Simulation summary

Formula, Symmetry, Theory, Volume [Å³/atom]
ZnSbTe, Pnma, r²SCAN, 30
K2PdC2, P-3m1, r²SCAN, 24
CdGa4Sb4Se, R3m, r²SCAN+rVV10, 28
Mg2RhN2, I4/mmm, r²SCAN, 11
NiIn3, Cmcm, r²SCAN, 20
IrBe4Al, F-43m, r²SCAN, 9
KPb2BiSe2S2, R-3m, r²SCAN, 29
Sr2Pb5Cu2S8, P-1, r²SCAN, 25
Ba5BeTa24O66, P1, r²SCAN, 13
CdZn2BeTe4, Pmc2_1, r²SCAN+rVV10, 28
Ta2Co3Si, R-3m, r²SCAN, 13
BaHf6N8, P2/m, r²SCAN+rVV10, 14